DFT results

r²SCAN predicts that BiRh2Mg (P4/mmm, #123) has a colour CIELAB (L*) of 79, a colour CIELAB (a*) of -3, a colour CIELAB (b*) of 0.00 and a colour CIELAB (C*) of 3.